Simulation summary

SrCuO4 in P-1, (001) surface, 12.2 Å film | DFT-PBEsol | surface energy σ 0.6 J m⁻²
GaPtV in I4mm, (110)-oriented surface, 5.9 Å film | DFT-PBEsol | surface energy σ 2.0 J m⁻²
HfCaO3 in R-3, (11-20)-oriented surface, 5.5 Å film | DFT-HSE06 | surface energy σ 1.2 J m⁻²
Ni4YAs2 in P4_2/mnm, (001)-oriented surface, 9.3 Å film | DFT-PBEsol | surface energy σ 1.8 J m⁻²
TiMnO4 in P2/c, (001) surface, 9.7 Å film | DFT (LDA) (remark: not the ground state; doubtful: it includes the strain energy of another functional's geometry) | surface energy σ 1.7 J m⁻²
L12-ordered Cu3Ag, (111)-oriented surface, 4.3 Å film | DFT-PBEsol | surface energy σ 1.4 J m⁻²
IrGe4 in Ccce, (001) surface, 8.5 Å film | HSEsol (remark: doubtful: it includes the strain energy of another functional's geometry) | surface energy σ 1.4 J m⁻²
Ru2ZrSi2 in I4/mmm, (100)-oriented surface, 8.1 Å film | DFT-PBEsol | surface energy σ 2.6 J m⁻²